First-principles data

* wurtzite LiBr [P6₃mc], under an applied pressure of 1.5 GPa: r²SCAN directionally averaged hole effective mass (harmonic mean) 1.081 mₑ
* CaPbSeO₆ [P312]: PBEsol (remark: doubtful) directionally averaged hole effective mass (harmonic mean) 4.266 mₑ
* Mg2CdZnS4 [Cm], at 1.5 GPa: r²SCAN directionally averaged hole effective mass (harmonic mean) 0.548 mₑ
* Mg3Hg2Se5 [I-4m2]: MS1 directionally averaged hole effective mass (harmonic mean) 0.386 mₑ
* C₄H₉NO₂Se [P1̄]: rVV10 (remark: doubtful: the cell isn't fully relaxed) directionally averaged hole effective mass (harmonic mean) 2.408 mₑ
* C₃H₅AuClN [P2₁/m]: optB88-vdW directionally averaged hole effective mass (harmonic mean) 3.670 mₑ
* Au2CdGeS4 [Pmn21]: r²SCAN (remark: doubtful) directionally averaged hole effective mass (harmonic mean) 0.737 mₑ
* CsZnP [P6̄m2], -2.4% strain along the [11̄00] axis, no transverse cell relaxation: mTASK (remark: doubtful) directionally averaged hole effective mass (harmonic mean) 0.276 mₑ
* C5H5NO3S [P21/c], at 3 GPa: rVV10 (remark: doubtful) directionally averaged hole effective mass (harmonic mean) 6.575 mₑ
* Hf₄SnS₅Se₅ [P3m1]: EV93 directionally averaged hole effective mass (harmonic mean) 0.301 mₑ
* YGe₂TaO₈ [I4̄m2], uniaxial [001] strain of +1.5%: PBEsol (remark: doubtful) directionally averaged hole effective mass (harmonic mean) 2.705 mₑ
* KRb₅Ag₂Br₄ [C2/m], uniaxial [100] strain of -2.25%: PBEsol (remark: doubtful) directionally averaged hole effective mass (harmonic mean) 1.421 mₑ
* GeP [Cmc2₁]: rev-vdW-DF2 directionally averaged hole effective mass (harmonic mean) 0.419 mₑ
* SeO₃ [P4̄2₁c], under an applied pressure of 6 GPa: LAK (remark: doubtful) directionally averaged hole effective mass (harmonic mean) 4.772 mₑ
* K₂ZrF₄Br₂ [I4/mmm]: LDA (remark: doubtful) directionally averaged hole effective mass (harmonic mean) 0.709 mₑ
* CsRbPtC2 [P3m1]: PBEsol (remark: doubtful) directionally averaged hole effective mass (harmonic mean) 0.346 mₑ